formula  space group  system  theory  work function [eV]  lab value
SrPt2  Fd-3m  (100) surface  DFT (r2SCAN)  3.02  -
rhombohedral Fe3In2  #166  (0001) facet  DFT (r2SCAN)  4.40  -
rhombohedral PdCu6  #166  (11-23) facet  DFT (r2SCAN)  4.58  -
Sc4TaN5  Immm  (105) surface  r²SCAN+rVV10  2.40  -
orthorhombic Ba3Ag4Sn4  #71  (114) facet  DFT (r2SCAN)  3.48  -
tetragonal Ta3W4  #139  (110) facet  DFT (r2SCAN)  4.80  -
A7 antimony  -  (01-12) facet  DFT (r2SCAN)  4.24  Sb (rhombohedral, R-3m): work function = 4.6 eV
monoclinic Ta3Nb2Ge4  #14  (20-1) facet  DFT (r2SCAN)  4.38  -
MnP-type PdGe  Pnma  (101) surface  RPBE  4.54  -
orthorhombic BiPd3O6  #65  (021) facet  DFT (r2SCAN)  5.43  -
rhombohedral Mn2Pd4InSn  #166  (11-20) facet  DFT (r2SCAN)  4.44  -
orthorhombic ZrPdSn  #62  (201) facet  DFT (r2SCAN)  4.04  -
orthorhombic Zr2Zn3Ga3  #47  (111) facet  DFT (r2SCAN)  4.15  -
hexagonal SrPd2Zn3  #191  (21-30) facet  DFT (r2SCAN)  3.18  -
rhombohedral Ti4C3N  #166  (01-18) facet  DFT (r2SCAN)  3.88  -
tetragonal Ir3InGa2  #123  (103) facet  DFT (r2SCAN)  4.92  -
Tl  P63/mmc  (0001) surface  r²SCAN+rVV10  3.74  Tl (P63/mmc): work function = 3.68 eV (photoelectric)
Zr2CuGe4  Cmcm  (171) surface  DFT (r2SCAN)  4.40  -
full-Heusler Pd2MnSn  -  (111) facet  DFT (r2SCAN)  3.84  -
monoclinic Zr6Co2N  #14  (10-4) facet, without spin polarization  DFT (r2SCAN)  3.98  -
monoclinic Zr2Ti3Si4  #14  (100) facet  DFT (r2SCAN)  4.85  -
cubic Hf3Al2N  #213  (211) facet  DFT (r2SCAN)  3.52  -
monoclinic Sc5HfN6  #12  (131) facet  DFT (r2SCAN)  2.37  -
tetragonal Sc2PdAl8  #123  (112) facet  DFT (LDA)  4.46  -
orthorhombic Dy2SbSe  #59  (102) facet  DFT (r2SCAN)  3.14  -
tetragonal TiGa2  #141  (001) facet  DFT (r2SCAN)  4.11  -
LaNi2Si  R-3m  (0001) surface, no spin  DFT (r2SCAN)  1.79  -
orthorhombic HfNiAu  #62  (112) facet, without spin polarization  DFT (r2SCAN)  4.36  -
Lu3C2Sb  P63/mmc  (10-12) surface  DFT (r2SCAN)  3.46  -
cubic NbMo  #221  (001) facet  DFT (r2SCAN)  3.52  -
hexagonal Zr2PbN  #194  (0001) facet  DFT (r2SCAN)  4.67  -
Fe4Co  I4/m  (120) surface  DFT (r2SCAN)  3.74  -